Within r²SCAN, extra O atom at an interstitial site near the amorphous SiO2/amorphous InGaZnO4 interface (amorphous InGaZnO4 layer, 3.7 Å away from interface 1, bonded to 1 oxygen when the charge is +2, and to 2 gallium and 1 indium when it is -2) (remark: one site in one model; includes a wider rearrangement of the stack; the defect moves or rebonds away from this site; not converged with the cell's size; its depth differs with its charge; the same calculation in HSE06 missed its lab check) is found to have a Hubbard U of the defect level, U_eff, with q = +1 as the middle charge state of 0.72 eV and a Hubbard U of the defect level, U_eff, with q = -1 as the middle charge state of -0.33 eV. A Mg atom (bonded to 2 C, and to 2 Ru and 2 Al of the surface) of intact adsorbed MgCp2 on pristine RuAl (110) facet (areal coverage of 1.00 per square nanometer) was studied in PBEsol ΔSCF on r2SCAN+rVV10 geometries (remark: its lab check passed, but had no case like this; partly dissociated, with a bond stretched by over 18%; its calibration, in a metal, may not carry over; at best metastable, as a reacted form is lower), where its Mg 2p3/2 core-level binding energy (CLBE, Fermi-level reference, aligned to one measured peak) equals 49.79 eV. Within ωB97M-V/C-PCM//B3LYP-D4, the aqueous Si-N bond scission in Si(SiH3)2(NH2)-NHSiH3, a silicon-rich nitride cluster, by HF (with 3 extra explicit water molecules and 1 M etchant, via an associative route) (remark: this method missed its lab check; the change with temperature is unreliable; probably overstates the barrier, as another protonated group would leave first; a lower path may exist; ωB97M-V's Si-N barriers are far below those from measured etch rates) is found to have a log10 of the reaction rate per bond in 1/s from the Eyring equation at 80 °C with 1 M etchant of 2.5. The reaction O-H* + SiI4 → O-SiI3* + HI (first ligand exchange) on hydroxylated monoclinic HfO2(-111), with 2.3 terminal OH and 2.3 bridging OH per nm² (1.31 nm² cell) was studied in transition-state theory on HSE06-D3(BJ)//r2SCAN+rVV10 (remark: r2SCAN+rVV10 missed its lab check on barriers; a higher saddle may lie on the way; the reference surface relaxed to a lower form; the saddle may be that of another motion; the surface rearranged as it relaxed), where its log₁₀ of the barrier-crossing rate constant (s⁻¹) from an intermediate at 100 °C equals 4.1, its log₁₀ of the barrier-crossing rate constant (s⁻¹) from an intermediate at 200 °C equals 6.0, its log₁₀ of the barrier-crossing rate constant (s⁻¹) from an intermediate at 300 °C equals 7.3 and its log₁₀ of the barrier-crossing rate constant (s⁻¹) from an intermediate at 400 °C equals 8.2. CH3CHCH2* → CH2CHCH2* + H* on Si-terminated IrSi(011) (b < a < c) with 5.1 Cl nm⁻² preadsorbed (surface cell area 1.57 nm²) was studied in harmonic transition-state theory on r2SCAN+rVV10//rev-vdW-DF2 (remark: the same calculation in rev-vdW-DF2 missed its lab check on clean surfaces' barriers; the layer rearranges into a higher form than its reference, and a lower one may exist; any barrier to entering the layer is left out), where its log10 of the reactive sticking probability at 300 °C, assuming no blocking by the layer equals -2.4. A nearest-neighbor P(In)–P(In) pair in zinc-blende indium monophosphide (space group F-43m) (global-minimum configuration found for each charge state) was studied in HSE06, where its trace of the relaxation volume tensor for q = +2, EF at the VBM equals -27.6 Å^3, its relaxation volume in charge state +2 with the Fermi level at the conduction band minimum equals 0.8 Å^3, its min. slope of formation energy vs. (001) biaxial tensile strain across orientational variants of the defect, q = +2, EF = VBM equals -4 meV/%, its largest (most positive) strain derivative of the formation energy among defect orientations, (001) biaxial tension, charge state +2, Fermi level at the valence band maximum equals 168 meV/%, its strain derivative of the defect formation energy for uniaxial stress along [110] (tensile strain positive), charge state +2, EF at the VBM, minimum over defect orientations equals -99 meV/% and its maximum strain derivative of the defect formation energy over orientations, uniaxial tension along [110], charge state +2, Fermi level at the VBM equals 103 meV/%. Within LAK on r2SCAN geometries, an O atom (bonded to 3 In and 1 Zn at 1.91 to 2.22 Å) in amorphous oxide with a metal composition of In:Ga:Zn = 2:1:3 (pristine, quenched model 4) (remark: such values missed their lab check; a learned potential made the glass) is found to have a C_Q(¹⁷O) of 1.83 MHz. Within PBEsol on r2SCAN geometries, nickel diffusion via vacancies in TiN (titanium(III) nitride) (space group Fm-3m) (occupying the Ti lattice site, associated with a missing Ti atom) (remark: not checked against measurements; activation energies built on it missed their lab check) is found to have an energy of the highest solute–vacancy exchange transition state above the lowest-energy solute–vacancy pair of 0.15 eV. Within r²SCAN, an O atom (bonded to 4 In; 2.93 Å from the defect) at two interstitial H from a split H2 (charge 0; as one H on metal and a hydroxyl; the metals nearest to either H are In at 1.8 Å, Ga at 2.3 Å, In at 2.7 Å, In at 2.7 Å and In at 2.8 Å) in amorphous In-Ga-O with In:Ga = 1:1 (remark: such values missed their lab check; a learned potential made the glass; the sign means little, as η is near 1) is found to have a C_Q(¹⁷O) of -1.65 MHz and an electric field gradient asymmetry parameter of 0.93. Within LAK + Landauer transport, S at the (11-24)[1-100] symmetric tilt boundary in hexagonal close-packed Ru (interstitial occupancy, solute areal density of 1.55×10¹⁴ cm⁻²) (remark: the same calculation in r2SCAN missed its lab check on pure metals' clean boundaries; may not be converged) is found to have an excess specific resistance relative to the clean boundary of -0.072 fΩ m², a resistance–area product (RA) of 0.676 fΩ m², an average electron reflection coefficient of 54.5 % and a ballistic Landauer conductance per unit area of 0.8055 ×10¹⁵ S/m². Al(CH3)3 adsorbed on the Mo(321) surface precovered with 6.3 × 10^14 Br atoms/cm² (surface cell area 1.11 nm²) was studied in rev-vdW-DF2 (remark: an adsorbed state may be short-lived), where its shortest adsorbate-to-substrate Al–Mo bond distance equals 2.67 angstrom, its shortest adsorbate-to-substrate C–Mo bond distance equals 2.33 angstrom, its shortest adsorbate-to-substrate H–Mo bond distance equals 2.17 angstrom and its d_max(Al-C) within the adsorbate equals 2.21 angstrom. An O atom (bonded to 2 In and 2 Zn; 3.59 Å from the defect) at an O vacancy holding one H (charge +1; as H on metal; the missing O was bonded to 1 In and 3 Zn; nearest metals In at 2.0 Å, Zn at 2.1 Å, Zn at 2.3 Å, Zn at 3.1 Å and Zn at 3.2 Å) in amorphous In-Zn oxide (In:Zn = 1:5) was studied in r²SCAN (remark: such values missed their lab check; a learned potential made the glass), where its C_Q(¹⁷O) equals 3.74 MHz and its electric field gradient asymmetry parameter equals 0.53. The band of the torsion of OH bonded to Ga (one mode per cell) at the reacting site before the step O-H* + SiH3(NiPr2) → O-SiH3* + HNiPr2 on a-InGaZnO4 with 6.9 surface OH sites per nm² (cell area 1.2 nm²) was studied in r2SCAN+rVV10 (remark: such values missed their lab check in r2SCAN+rVV10; one small patch, and a learned potential made the glass), where its harmonic vibrational wavenumber ν̃ equals 520 1/cm and its harmonic band position after H → D exchange equals 376 1/cm. Within r2SCAN ΔSCF on r2SCAN+rVV10 geometries, a surface O atom (bonded to 3 Ga; level with the adsorbate-free surface's top heavy atom) beside reacted Si2Cl6 (split into Cl4Si2 (on O) and 2 × Cl (on Ga)) on adsorbate-free β-Ga2O3(010) (areal coverage of 0.73 per square nanometer) (remark: its lab check passed, but had no case like this; the surface is metastable, as it has a lower form; other products may be lower) is found to have an O 1s BE (vs. E_vac of the adsorbate-free surface, one-point calibration to experiment) of 536.46 eV, an O 1s relative binding energy (substrate line set to zero) of 0.12 eV, an O 1s initial-state shift vs. the substrate line of 0.25 eV and a final-state component of the O 1s CLS (referenced to the substrate line) of -0.13 eV. Within LAK with a full core hole on r2SCAN geometries, an O atom (neighbours Zn at 2.02 Å (which has 5 O), In at 2.03 Å (5 O), In at 2.05 Å (6 O)) in amorphous oxide with a metal composition of In:Ga:Zn = 5:1:3 (pristine, quenched model 5, 1 eV broadening, energies calibrated against the measured ZnO peak) (remark: such values missed their lab check; a learned potential made the glass) is found to have an O K-edge absorption onset at a cross section of 0.25 Mb of 531.29 eV, a centre of gravity of the oxygen K-edge X-ray absorption spectrum over 528–548 eV of 538.22 eV, an energy of the 1st of 3 peaks in the oxygen K-edge X-ray absorption spectrum of 532.8 eV, an O K-edge NEXAFS peak energy (2nd peak out of 3) of 536.3 eV and an O K-edge absorption peak energy (3rd of 3 peaks) of 539.7 eV. Within r²SCAN, a Ge vacancy near the interface of HfO2 on Ge(001) (7.5 Å into the Ge from interface 1, the upper (001) face of Ge against HfO2, at a site bonded to 4 Ge) (remark: one site in one model; shallow levels aren't counted) is found to have a stable charge state at the Ge VBM of -1 e and a most stable charge state for a Fermi level at the Ge conduction-band edge of -2 e. gaseous ScH2(OH) (name: dihydrido(hydroxo)scandium) was studied in binary-encounter-Bethe (BEB) theory on G0W0 levels//ωB97X-D3(BJ) (remark: not checked against measurements), where its Maxwellian electron-impact ionization rate coefficient at Te = 2 eV equals 3.1e-16 m³/s, its Maxwellian electron-impact ionization rate coefficient at Te = 3 eV equals 2.3e-15 m³/s, its Maxwellian electron-impact ionization rate coefficient at Te = 5 eV equals 1.3e-14 m³/s and its Maxwellian electron-impact ionization rate coefficient at Te = 10 eV equals 5.9e-14 m³/s. An O atom (bonded to 3 In and 1 Zn; 2.62 Å from the defect) at an O vacancy (charge +2; the missing O was bonded to 3 In; nearest metals In at 2.3 Å, In at 2.5 Å, In at 2.8 Å, In at 3.0 Å and In at 3.1 Å) in amorphous oxide with a metal composition of In:Ga:Zn = 4:1:1 was studied in r²SCAN (remark: such values missed their lab check; a learned potential made the glass), where its C_Q(¹⁷O) equals -3.55 MHz and its electric field gradient asymmetry parameter equals 0.71. An O atom (bonded to 2 In and 2 Zn at 1.94 to 2.17 Å) in amorphous In-Ga-Zn oxide (In:Ga:Zn = 2:1:2) (defect-free, quenched sample 5) was studied in LAK on r2SCAN geometries (remark: such values missed their lab check; a learned potential made the glass), where its C_Q(¹⁷O) equals -1.85 MHz. Within ωB97M-V//r2SCAN+rVV10, CO on clean anatase TiO2(001) (molecular adsorption, coverage 0.78 nm⁻²) (remark: the real surface's reconstruction is left out; the surface is metastable, as it has a lower form; a bond of the surface opens) is found to have an adsorbate binding energy Eb (more negative = stronger binding) of -1.17 eV. One Xe atom in GeSe2 glass (single-cell bottleneck, center-to-nearest-atom distance 2.23 Å in the pristine glass, closest approach 3.33 Å between Xe and Se, evaluated at the transition state) was studied in r2SCAN+rVV10 (remark: a learned potential made the glass; what the saddle joins is unconfirmed; counted from a lower form of the glass; the top is approximate, as no saddle converged), where its Bader effective charge of xenon equals 0.00 e, its maximum displacement magnitude among the glass matrix atoms equals 1.59 angstrom and its strain energy E_strain of the host glass equals 1.42 eV. Within RPBE//r2SCAN+rVV10, the etch step (*NH)3SiF + HF(g) + NH3(g) → (*NH)2SiF2 + *NH2 + NH3(g) (HF breaking the Si-N back bond, with NH3 as the proton's relay; NH in place of three of the site's O neighbours) on α-cristobalite SiO2(101) with 4.9 single silanols per nm² (1.63 nm² cell) (remark: r2SCAN+rVV10 missed its lab check on barriers; a higher saddle may lie on the way; the saddle covers only a later part of the step; the saddle covers only part of the step) is found to have an activation barrier relative to the adsorbed state of 1.08 eV, an ETS relative to the separated reactants of 0.17 eV, a reverse activation energy from the adsorbed products of 0.41 eV and an overall barrier including desorption (largest rise from any state to a later one) of 1.08 eV. Within TASK on r2SCAN geometries, oxygen-doped AlAs (F-43m) with a dopant concentration of 6.8×10²⁰ atoms/cm³ (3.12% of the arsenic replaced) (periodically repeated neutral impurity with 3m point symmetry, at the pure host's r2SCAN lattice constants, SOC not included) (remark: not checked against measurements) is found to have an O character at the bottom of the conduction band of 0.7 % and an energy of the minority-spin conduction band edge relative to the majority-spin edge of 0.068 eV. The point defect Nb(Si) in 4H-carborundum (space group P63mc) (4H polytype, charge -1, spin 1, on the quasi-cubic site of Si, about C3v symmetry, nucleus: Nb with 5 C at 2.08 to 2.78 Å, part of the defect and with the most spin) was studied in DD-PBE0 on HSE06 geometries, where its integrated spin magnetization in the atom's Voronoi volume equals 1.231 electrons. The reaction Hf(C2H5)* + F* + Zn(C2H5)2(g) → Hf(C2H5)2* + ZnF(C2H5)(g) at a top Hf atom (originally bonded to 6 F; already out on the surface, 6.3 Å from its lattice site) on fluorinated m-HfO2(-111) with 18.3 F/nm² (rebuilt surface, 1.31 nm² simulation cell) was studied in r2SCAN+rVV10 (remark: not checked against measurements; the surface has many rebuilt forms, and lower ones may exist; the surface is metastable, as it has a lower form), where its ligand uptake energy (negative = exothermic) equals 1.20 eV. A nearest-neighbor Si(Ga)–O(As) pair in cubic gallium monoarsenide (q = 0, point group Cs) was studied in RPBE at r2SCAN's lattice, where its d(O–Si) at the defect (64-atom host supercell, 1 k-point) equals 1.641 angstrom. Within ωB97M-V/C-PCM//B3LYP-D4, OH⁻-induced splitting of In(OH)2(H2O)-PH2 (InP model cluster) at its In–P bond under aqueous conditions (cluster-continuum, 1 added explicit waters, etchant at 1 M, hydrolysis path) (remark: this method missed its lab check; the metal has fewer neighbors than in many solids, so may react far more easily than its film; the metal may hold too few waters; with so few waters the barrier may be far off; ωB97M-V's barriers on metals are below measured ones) is found to have a Gibbs free energy of activation ΔG‡ at 25 °C for the greatest climb from the reactants or any previously reached minimum of 112.1 kJ mol⁻¹ and a log10 of the reaction rate per bond in 1/s from the Eyring equation at 25 °C with 1 M etchant of -6.8. A Ga atom (bonded to 4 O at 1.82 to 1.91 Å) in amorphous In-Ga-O with In:Ga = 1:2 (pristine, quenched model 7) was studied in LAK on r2SCAN geometries (remark: such values missed their lab check; a learned potential made the glass), where its ⁷¹Ga quadrupolar coupling constant C_Q equals -23.2 MHz. Within r2SCAN on HSE06 geometries, a nearest-neighbor O(N)–Ga(Al) pair in wurtzite aluminium nitride (charge 0, spin 1/2, about Cs symmetry, nucleus: Al with 4 N at 1.89 to 1.90 Å, 5.34 Å from the atom with the most spin, mean of 2 alike) (remark: this charge is never the stable one; the isotropic part lacks core polarization) is found to have an a_iso(²⁷Al) of 7.55 MHz and a ²⁷Al anisotropic hyperfine constant b (A∥ = a + 2b) of 0.40 MHz. Within r2SCAN+rVV10//rev-vdW-DF2, adsorbed Si3H8 on the Si-terminated (111) surface of C54-phase TiSi2 at a C6H6 precoverage of 1.7 nm⁻² (surface cell area 1.82 nm²) (remark: the same calculation in rev-vdW-DF2 missed its lab check on clean surfaces; a pose with a barely broken bond is lower; an adsorbed state may be short-lived; it may split as it lands; the clean surface's cell may differ in width; it binds differently on the clean surface) is found to have a change in adsorption energy relative to the clean surface (positive = weaker binding) of 0.27 eV. The reaction B-O + HBr → B-Br + H-O of one molecule with one B-O bond in borophosphosilicate glass with three B and two P to 14 Si (modelled as Si28B6P4O75) (at one 1.35 Å bond picked for a low product, with the attacked B bonded to 3 O, and the leaving O to 1 B and 1 Si at an angle of 134° to the bond) was studied in PBE0-D3(BJ) on r2SCAN+rVV10 geometries (remark: barely checked against measurements; the glass is a bond-switching model; probably about 0.2 eV too low, to judge by coupled cluster on molecules; the attacked bond doesn't fully break), where its E(TS) − E(free molecule) − E(empty glass) equals 0.81 eV and its activation energy relative to the molecule's lowest-energy state next to the bond equals 0.66 eV. An O atom (neighbours Ga at 1.90 Å (which has 4 O), Zn at 2.03 Å (4 O), In at 2.08 Å (4 O), In at 2.41 Å (5 O); 2.58 Å from the defect) at an O vacancy (charge +2; the missing O was bonded to 4 In; nearest metals In at 2.0 Å, In at 2.3 Å, In at 2.3 Å, In at 2.4 Å and Ga at 3.8 Å) in amorphous oxide with a metal composition of In:Ga:Zn = 2:3:1 (convolved with a 1 eV broadening function, energies calibrated on the observed peak of ZnO) was studied in LAK with a full core hole on r2SCAN geometries (remark: not checked against measurements; a learned potential made the glass; includes a lasting rearrangement of the glass), where its O K-edge σ_abs at peak 1 of 2 equals 1.01 Mb and its O K-edge XAS intensity at the top of peak 2 of 2 (as a cross section) equals 1.03 Mb.